Calculated properties

Within r2SCAN meta-GGA, Mo migration by the vacancy mechanism in Ag [Fm-3m] (path: the lowest for long-range travel, on Ag's site, paired with a vacancy of Ag) (remark: a rival form or path lies close; the same calculation in PBEsol missed its lab check) is found to have a migration volume ΔV_m = ∂E_m/∂P of 2.9 Å³, a lowest slope of migration energy vs. tensile biaxial strain in the (111) plane among hop orientations of -42 meV/%, a strain derivative of the migration barrier for biaxial strain in the (111) plane (tensile positive), maximum over orientations of 1 meV/%, a smallest signed change in migration barrier per unit tensile strain over all orientations, uniaxial stress along [100] of -56 meV/% and a (∂E_m/∂ε)_max over orientations, uniaxial stress along [100], tension positive of 24 meV/%.
the bcc Mo Σ13 (510)[001] symmetric tilt grain boundary containing Pt (replacing Mo at the most compressed boundary site, coverage of one solute atom per 0.76 nm²) was studied in r2SCAN meta-GGA (remark: this method missed its lab check), where its E_seg relative to a substitutional site in bulk Mo (negative if bound) equals -0.45 eV.
Within binary-encounter-Bethe (BEB) theory on G0W0 levels//ωB97X-D3(BJ), gaseous RhOF2 (name: difluorooxorhodium) (remark: not checked against measurements) is found to have an electron collisional ionisation rate coefficient in a Maxwellian plasma with kT_e = 2 eV of 6.9e-17 m³/s, an electron collisional ionisation rate coefficient in a Maxwellian plasma with kT_e = 3 eV of 7.9e-16 m³/s, an electron collisional ionisation rate coefficient in a Maxwellian plasma with kT_e = 5 eV of 6.8e-15 m³/s and an electron collisional ionisation rate coefficient in a Maxwellian plasma with kT_e = 10 eV of 4.4e-14 m³/s.
Within r2SCAN meta-GGA, ZrN [Fm-3m] (under a constant hydrostatic pressure of 4 GPa, in tension along [100], other stresses relaxed, stress and strain counted from the hydrostatic state) (remark: not checked against measurements; approximate; only a few wavevectors were tested) is found to have a soft-phonon-limited theoretical strength (true stress) of 30.9 GPa and an engineering strain at which the crystal first becomes unstable in tension of 9.5 %.
Within DD-PBE0 on HSE06 geometries, fluorine at the oxygen position neighboring zinc at the gallium position (F_O–Zn_Ga) in β-gallium oxide [C2/m] (charge +1, spin 1/2, on the Ga site with 4 O at a mean 1.84 Å and the O site with 3 Ga at a mean 1.91 Å, about C1 symmetry, nucleus: Ga with 4 O at 1.82 to 1.88 Å, 3.21 Å from the atom with the most spin) (remark: the isotropic part lacks core polarization) is found to have an isotropic hyperfine parameter a(⁶⁹Ga) of -29.2 MHz and a dipolar hyperfine coupling T(⁶⁹Ga) (A∥ = A_iso + 2T) of 0.59 MHz.
the reaction IrCp(CO)2* + O* → Ir(CO)2* + cyclo[CH(O)CHCHCHCH]* on Ir(211) precovered with 7.7 O per nm² (1.82 nm² cell) was studied in optB88-vdW//rev-vdW-DF2 (remark: the same calculation in rev-vdW-DF2 missed its lab check on clean surfaces' barriers; an adsorbed state may be short-lived; a lower path, on which other bonds change too, may exist; only an estimate, as no saddle converged), where its ΔE‡ from the separately adsorbed reactants equals 2.41 eV.
Zn on Sn's site in rutile SnO2 [P42/mnm] (net spin 1 μB at charge -1 and 0 μB at charge -2) was studied in r2SCAN meta-GGA (remark: such barriers missed their lab check, and real ones can be far lower), where its ΔE_b for electron capture, q = -1 (classical, from potential energy curves along the configuration coordinate) equals 0.14 eV.
A surface Hf atom (bonded to 4 O and 2 F, and to N of the adsorbate; 1.1 Å below the adsorbate-free surface's top heavy atom) beside intact adsorbed N2 on fluorinated m-HfO2(001) with 7.6 bridging F/nm² (surface coverage 0.95 nm⁻²) was studied in HSE06 ΔSCF on r²SCAN+rVV10 geometries (remark: its lab check passed, but had no case like this; one of several forms of this termination; the surface is metastable, as it has a lower form; less sure for a transition metal in a compound), where its Hf 4f7/2 binding energy shift relative to the substrate peak equals 0.23 eV.
the transition state of the gas-phase ligand metathesis of TaH2(CH3O)3 with AlH3 yielding TaH3(CH3O)2 and AlH2(CH3O) (on the singlet potential energy surface) was studied in ωB97X-D3(BJ), where its absolute value of the imaginary frequency equals 225 cm-1, its tantalum–aluminum interatomic distance for the additional bond joining the reactants equals 2.77 angstrom, its Ta–Al Mayer BO (additional inter-reactant bond) equals 0.38, its hydrogen–aluminum interatomic distance for the additional bond joining the reactants equals 1.69 angstrom, its H–Al Mayer BO (additional inter-reactant bond) equals 0.51 and its Hirshfeld fragment charge (first reactant) equals 0.12 e.
Within PBEsol ΔSCF on HSE06 geometries, an O atom (bonded to 3 In at 2.17 to 2.42 Å and 1 Hf at 2.21 Å; 5.0 Å from the defect's centre; 1.1 Å into the amorphous In3GaZn2O8 from the interface) at an O vacancy (charge 0; 0.1 Å into the amorphous HfO2 from the interface) in a stack of amorphous HfO2/amorphous In3GaZn2O8 heterostructure (remark: atoms' shifts narrowly missed their lab check; one small model of the interface) is found to have an O 1s binding energy shift with respect to the same atom without the defect of 0.04 eV, a contribution of initial-state effects to the oxygen 1s XPS shift compared with the same atom without the defect of 0.05 eV and an O 1s ΔBE, final-state part (with defect minus without, same atom) of -0.01 eV.
Within rev-vdW-DF2, the reaction Al(CH3)3* → Al(CH3)2* + CH3* on Al-terminated θ-CuAl2(001) precovered with 3.8 (Cp) per nm² (simulation cell of 1.83 nm² in the surface plane) (remark: the barrier may be far too high, as the path may not begin at the reactant's lowest pose; the surface itself rearranges; the layer rearranges into a higher form than its reference, and a lower one may exist; the search may have missed a lower arrangement of the layer) is found to have a stretched Al-C bond length in the TS geometry (bond breaking) of 2.30 angstrom, a TS imaginary mode frequency with a frozen slab (absolute value) of 420 cm-1, a net adsorbate charge at the transition state from Bader analysis of 0.04 e and an E_ZPE(TS) − E_ZPE(IS) of 0.01 eV.
Within PBEsol (partly with r²SCAN force constants) + T-matrix and Boltzmann transport, tungsten at the carbon position (W_C) in 4H-silicon carbide (4H, hexagonal C site, q=+3, 1 unpaired e⁻, W in a vacancy–interstitial-like position, 1·10²⁰ defects per cm³, free-carrier scattering neglected) (remark: the same calculation in r2SCAN missed its lab check on dopants that give free carriers; the defect's scattering is probably a little low; leaves out scattering by the defect's spin or reorientation; from a small supercell, whose images affect the defect strongly) is found to have a phonon thermal conductivity normal to the c-axis at 300 K of 80.6 W/(m K) and a lattice thermal conductivity along the c axis at 300 K of 78.2 W/(m K).
Ta on Os's site in OsAl [Pm-3m] (rich limits set by the pure elements or spontaneous vacancies, ignoring other compounds) was studied in r2SCAN meta-GGA (remark: not checked against measurements), where its dissolution energy of Ta from bulk Ta (Os-rich) equals 0.37 eV and its dissolution energy of Ta from bulk Ta (Al-rich) equals -0.52 eV.
Within PBEsol on HSE06 geometries, sulfur at the phosphorus position neighboring sulfur at the phosphorus position (S_P–S_P) in zinc-blende gallium phosphide (charge +1, spin 1/2, about C2v symmetry, nucleus: P with 4 Ga at 2.35 to 2.36 Å, 9.7 Å from the atom with the most spin, mean of 4 alike) (remark: this charge is never the stable one) is found to have a Voronoi spin population of the atom of 0.003 electrons.
Pd in place of one Ni atom 3.8 Å below the Ni-terminated δ-Ni2Si(100) surface (axes b < a < c) was studied in RPBE on rescaled rev-vdW-DF2 geometries (remark: the same calculation in rev-vdW-DF2 missed its lab check on pure metals; the clean slab may be magnetic), where its energy to replace one nickel atom with palladium, using solid palladium and ferromagnetic solid nickel as reservoirs equals 0.21 eV.
The reaction O-SiH(NMe2)2* + MeOH → O-SiH(NMe2)(OMe)* + HNMe2 (co-reactant's ligand exchange; following O-H* + SiH(NMe2)3 → O-SiH(NMe2)2* + HNMe2; the grafted Si is bonded to one O of the surface) on α-cristobalite SiO2(101) with 4.9 single silanols per nm² (1.63 nm² cell) was studied in rev-vdW-DF2//r²SCAN+rVV10 (remark: r2SCAN+rVV10 missed its lab check on barriers), where its ΔE‡ relative to the adsorbed reactants equals 0.74 eV, its ΔE‡ relative to separated reactants equals 0.00 eV and its reverse activation barrier E_a,r with respect to the adsorbed products equals 0.75 eV.
Within PW6B95-D3(BJ)//ωB97X-D3(BJ), the gas-phase protolysis ScCp3 + CH3OH → Sc(CH3O)Cp2 + CpH (remark: the same calculation in ωB97M-V missed its lab check on transition metals' reaction enthalpies) is found to have a molar reaction enthalpy Δ_rH at T = 298 K of -30.5 kJ mol⁻¹.
Within r²SCAN+rVV10, the etch step (*O)Si(OH)3 + H2O(g) → *OH + Si(OH)4(g) (H2O breaking the last Si-O back bond, with a neighbouring group of the surface as the proton's relay; once the site has reacted with 2 H2O) on amorphous Si2N2O surface with 1.7 NH2/nm², 3.4 OH/nm² and 3.4 NH/nm² (initial d(Si-O) = 1.62, 1.62, 1.63, 1.63 Å at the reacting Si, 1.62 Å bond broken, cell area 1.18 nm²) (remark: one patch of a glass that a learned potential made; one site of one small amorphous model; the surface is metastable, as it has a lower form) is found to have a vibrational zero-point correction to ΔE‡ with respect to the pre-reaction adsorption complex of -0.09 eV, a zero-point energy difference, transition state minus isolated reactants of 0.02 eV and a zero-point vibrational energy (ZPVE) correction to the pre-reaction adsorption energy of 0.11 eV.
Si-Cl bond cleavage in Si(SiH3)3-Cl (cluster model of halogen-etched Si) by aqueous HF2⁻ (4 extra explicit H2O, [etchant] = 1 M, associative pathway) was studied in ωB97M-V/SMD//B3LYP-D4 (remark: this method missed its lab check), where its electronic energy of the pre-reaction complex with respect to the separated reactants equals -39.9 kJ mol⁻¹, its ΔE_elec of the intermediate (adduct) vs. separated reactants equals -73.7 kJ mol⁻¹ and its electronic energy of the post-reaction complex with respect to the separated reactants equals -84.4 kJ mol⁻¹.
Within optB88-vdW//rev-vdW-DF2, the dissociation of SiH2Br2* into SiHBr2* and H* on the Si-terminated HfSi(210) surface (lattice parameters b < c < a) (remark: not checked against measurements) is found to have an energy change of the surface reaction, each species adsorbed on its own of -0.17 eV.
Within PBE0-D3(BJ) on r²SCAN+rVV10 geometries, one He atom in a-LaAlO3 (at one cell's bottleneck, in a ring of 1 Al, 3 La and 4 O atoms, centred 1.21 Å from the nearest atom of the undisturbed glass, closest contact He to O 2.15 Å) (remark: not checked against measurements; a learned potential made the glass; bonds of the glass change; the top is approximate, as no saddle converged) is found to have a permeation energy barrier ΔE_perm (top of the easiest pathway through the glass, with the free gas as zero) of 1.21 eV and a diffusion energy barrier ΔE_diff (top of the easiest pathway through the glass, with the lowest-energy site as zero) of 1.03 eV.
Within DFT (PBEsol), randomly distributed substitutional Cu on Ru sites in Ru (ruthenium) [P63/mmc] (concentration of 6.2 per 100 host sites) is found to have a g(E_F), electronic density of states per atom at the Fermi level of 0.83 states/(eV atom).
An In atom (bonded to 5 O; 3.92 Å from the defect) at an O vacancy (charge +2; the missing O was bonded to 3 In; nearest metals In at 2.0 Å, In at 2.0 Å, In at 2.2 Å, In at 3.4 Å and In at 3.4 Å) in In-Zn-O in the amorphous phase (In:Zn at. ratio 2:1) was studied in r2SCAN meta-GGA (remark: such values missed their lab check, which had only other elements; a learned potential made the glass), where its indium-115 quadrupolar coupling C_Q equals 209 MHz and its electric field gradient asymmetry parameter equals 0.83.
a germanium vacancy close to the Ge(001)/HfO2 interface (Ge region, 1.8 Å from its upper (001) boundary with HfO2 (interface no. 1), 4 Ge in the site's first coordination shell) was studied in HSE06 hybrid DFT (remark: one site in one model; one charge is only metastable; the defect moves or rebonds away from this site; includes a wider rearrangement of the stack; not converged with the cell's size; this method missed its lab check), where its +2/+1 trap level above the germanium valence band edge equals 1.09 eV, its distance of the (+2/+1) trap level below E_C of Ge equals -0.43 eV, its thermodynamic transition level ε(+2/+1) relative to the valence band maximum of amorphous HfO2 equals 2.96 eV, its depth of the (+2/+1) defect level below the conduction band edge of amorphous HfO2 equals 2.60 eV, its +2/-2 trap level above the germanium valence band edge equals 0.88 eV and its distance of the (+2/-2) trap level below E_C of Ge equals -0.21 eV.